Computed values

- Sn4CoMg in I4/mcm, #140: r2SCAN magnetisation μ0M 0.093 T, degree of spin polarisation at the Fermi energy 64 %
- GdB12H12 in Cc, #9: r2SCAN magnetisation μ0M 0.37 T, degree of spin polarisation at the Fermi energy -34 %
- Co2Mg2Sc7 in Imm2, #44: r2SCAN magnetisation μ0M 0.010 T, degree of spin polarisation at the Fermi energy 25 %
- Sc7AsS5 in Cmcm, #63: r2SCAN magnetisation μ0M 0.032 T, degree of spin polarisation at the Fermi energy 1 %
- Ni2Co3 in P4/mmm, #123: r2SCAN magnetisation μ0M 1.53 T, degree of spin polarisation at the Fermi energy -61 % [measured: Ni0.4Co0.6 (alloy, fcc, Fm-3m): saturation magnetisation = 1.4 T]
- Ni8Fe2B in Immm, #71: r2SCAN magnetisation μ0M 1.00 T, degree of spin polarisation at the Fermi energy -49 %
- yaroshevskite (V4Cu9O18Cl2): r2SCAN magnetisation μ0M 0.079 T
- Mn5Sb4 in I4/m: r2SCAN magnetisation μ0M 0.64 T, degree of spin polarisation at the Fermi energy 62 %
- MnCs2I6 in Fm-3m, #225: r²SCAN+U+rVV10 magnetisation μ0M 0.098 T, degree of spin polarisation at the Fermi energy 58 %
- C28H28CuN14 in P-1, #2: r²SCAN+rVV10 magnetisation μ0M 0.018 T
- FeRhPtCu in F-43m: r2SCAN magnetisation μ0M 0.97 T, degree of spin polarisation at the Fermi energy -22 %
- Ga2ZnCoSr in P4/mmm, #123: r2SCAN magnetisation μ0M 0.12 T, degree of spin polarisation at the Fermi energy 79 %